First-principles data

r2SCAN predicts that silicon nitride (P31c, No. 159) (α-Si3N4-type structure, in shear on (0001) along [-12-10], other stresses relaxed) (remark: this method missed its lab check; the indices depend on the axes' setting, which may be turned 180° about c from the usual one) has an ideal-strength-to-shear-modulus ratio of 0.267.

HSE06 predicts that the Vac_Ga-Si_Ga associate in gallium nitride (net spin 2 μB at charge 0 and 1 μB at charge -1) (remark: the spin is unsure; the carrier changes its orbital on the way; such barriers missed their lab check, and real ones can be far lower) has a Marcus-theory energy barrier to electron capture, initial charge 0 of 0.66 eV.

r2SCAN gives a free-standing 0.62 nm thick (010) film of TiSi2 (Fddd) (with a the shortest axis and c the longest, 9 atomic layers, both faces Si-terminated and cut 0.72 Å above the next Ti layer, with 4.9 F atoms/nm² adsorbed in an ordered layer on the top face, 300 K, current along [10-1]) (remark: not checked against measurements) a ballistic conductance per width G/W at -0.2 eV relative to the Fermi level of 3.04 G₀/nm, a ballistic conductance per width G/W at -0.1 eV relative to the Fermi level of 2.41 G₀/nm, a ballistic conductance per width G/W at +0.1 eV relative to the Fermi level of 2.30 G₀/nm and a ballistic conductance per width G/W at +0.2 eV relative to the Fermi level of 2.79 G₀/nm.

r²SCAN with a full core hole gives an O atom (neighbours Ga at 1.86 Å (which has 4 O), Ga at 1.92 Å (5 O), In at 2.05 Å (5 O)) in amorphous indium gallium oxide with an atomic In:Ga ratio of 1:5 (defect-free, quenched sample 1, 1 eV broadening, energy scale calibrated to ZnO's measured peak) (remark: such values missed their lab check; a learned potential made the glass) an O K-edge XAS peak position (5th of 5 peaks) of 543.7 eV.

PBEsol gives a Ni adatom on bare InP(110) (remark: the same calculation in r2SCAN+rVV10 missed its lab check on metal adatoms; the adatom is metastable, as it's lower once it enters or rearranges the surface; it lies within the top layers, so is no ordinary adatom) an adsorption energy relative to the free atom (negative = bound) of -4.613 eV.

r2SCAN gives an O atom (bonded to 2 In and 1 Ga; 3.43 Å from the defect) at interstitial H (charge -1; as a hydroxyl; nearest metals In at 2.5 Å, In at 2.6 Å, In at 2.7 Å, In at 2.7 Å and In at 3.0 Å) in amorphous InGaZnO_x (In/Ga/Zn molar ratio 10/1/1) (remark: not checked against measurements; a learned potential made the glass; it may ionize in a larger cell; metals trap two of the electrons, and in HSE06 such forms are almost never as stable as charge +1; includes a lasting rearrangement of the glass; without the cell's charged background, about 0.2 eV higher per unit of positive charge; with the core hole its sign may differ) an initial-state ΔBE(O 1s) vs. the O mean in the defect-free film of -0.15 eV and an initial-state O 1s core-level shift (CLS) from the same atom's binding energy in the pristine structure of -0.14 eV.

r²SCAN-D4/SMD//B3LYP-D4 with no outer waters gives the aqueous conversion of [Ca(H2SiO4)(H2O)6] (capped octahedral, singlet, ligand bound by 1 O, protonated at O ×2) to [Ca(H3SiO4)(OH)(H2O)6] (dodecahedral, singlet, ligand bound by 1 O, protonated at O ×3) (balanced by liquid water; ligand, in any protonation state: silicate) (remark: not checked against measurements) a change in standard Gibbs free energy at 25 °C of -0.1 kJ/mol.

ωB97M-V//r²SCAN+rVV10 predicts that the reaction OH* + AcOH → OAc* + H2O (surface group's replacement) on hydroxylated (001) surface of anatase TiO2, bearing 4.7 terminal OH groups per square nanometre (1.28 nm² cell) (remark: not checked against measurements; a higher saddle may lie on the way; the saddle covers only a later part of the step; the saddle covers only part of the step) has an E_a,rev (from adsorbed products) of 0.06 eV.

r²SCAN+rVV10 predicts that the reaction Hf-O + H2S → Hf-SH + H-O of one molecule with one Hf-O bond in HfSiO4 in non-crystalline form (at one 2.02 Å bond picked as typical, with the attacked Hf bonded to 6 O, and the leaving O to 3 Hf at angles of 113° and 147° to the bond) (remark: barely checked against measurements; a learned potential made the glass; other bonds change too; probably about 0.2 eV too low, to judge by coupled cluster on molecules; the search is unsure in glasses with a metal; the attacked bond doesn't fully break; includes a lasting rearrangement of the glass) has a saddle-point energy (isolated molecule + pristine glass taken as zero) of 1.41 eV.

HSE06 predicts that C on O's site next to W on Hf's site in monoclinic HfO2 (P21/c) (charge -1, spin 1/2, on the O site with 4 Hf at a mean 2.20 Å, about C1 symmetry, nucleus: Hf with 7 O at 2.04 to 2.27 Å, 3.43 Å from the atom with the most spin) has a Voronoi atomic spin population ρ of 0.003 electrons and a d contribution to the site's PAW-sphere spin magnetisation of 0.002 electrons.

RPBE gives a single Al adatom on Fe(100) a shortest interatomic distance to Fe at the equilibrium adsorption site (lowest in energy) of 2.50 Å, a Δz from the clean surface's topmost atom, at the most stable binding site of 1.31 Å, a Bader charge in the most favourable adsorption site of 0.63 e and an absolute value of the Hirshfeld-projected spin moment on the adatom, most stable site of 0.27 μB.

LAK on r²SCAN geometries gives In2O3 in the Ia-3 structure with 2.08% substitution of O by Br (9.5×10²⁰ cm⁻³) (periodic array of neutral dopants, at the undoped r2SCAN lattice, no spin-orbit coupling) (remark: not checked against measurements) a band velocity at the Fermi surface normalized to the undoped band's (corrected for the dopant array's band folding) of 0.99, an unfolded spectral weight at the Fermi level of 97 %, a relative Br weight in the band's Fermi-surface states of 1.0 % and a wavefunction weight of the undoped band on the replaced atom at k_F of 0.9 %.

r2SCAN gives an interstitial O defect in the near-interface region of a SiO2/4H-SiC(1-100) stack (1.8 Å into the 4H-SiC from interface 2, bonded to 1 C + 1 Si at charge +2, bonded to 3 Si at charge -2) (remark: one site in one model; shallow levels aren't counted; includes a wider rearrangement of the stack; the defect moves or rebonds away from this site) an equilibrium defect charge for any Fermi-level position in the band gap of 4H-SiC of 0.00 e.

r2SCAN gives an O atom (bonded to 1 In and 3 Zn; to 1 In and 2 Zn without the defect; 3.41 Å from the defect) at an O vacancy (charge 0; the missing O was bonded to 1 In, 2 Ga and 1 Zn; nearest metals In at 1.6 Å, Ga at 2.0 Å, Zn at 2.1 Å, Ga at 2.2 Å and Zn at 3.6 Å) in amorphous In-Ga-Zn oxide (In:Ga:Zn = 1:3:2) (remark: such values missed their lab check; a learned potential made the glass) a C_Q(¹⁷O) of -2.52 MHz and a η_Q of 0.41.

ωB97X-D3(BJ) gives the transition state of the gas-phase ligand exchange WCl6 + Al(N(CH3)2)3 → W(N(CH3)2)Cl5 + Al(N(CH3)2)2Cl (singlet path, step 2 of 2) a distance between the W and Cl atoms whose bond is broken in the reaction of 2.59 Å, a MBO(W–Cl) for the bond broken during the reaction of 0.60, a distance between the Al and N atoms whose bond is broken in the reaction of 1.98 Å, a MBO(Al–N) for the bond broken during the reaction of 0.57, a r_W–N (bond formed during the reaction) of 2.34 Å and a Mayer bond order of the new W–N bond made by the reaction of 0.61.

rev-vdW-DF2//r²SCAN+rVV10 predicts that the ligand transfer F* + SiCl3(CH3) → Cl* + SiFCl2(CH3), which hands Cl to a top Mg atom (originally bonded to 5 F) on (110) MgF2 surface (1.58 nm² cell) (remark: r2SCAN+rVV10 missed its lab check on barriers) has an E_a from the adsorbed state of 0.80 eV, a transition-state energy relative to the separated reactants of 0.02 eV and a reverse activation barrier relative to the adsorbed products of 0.44 eV.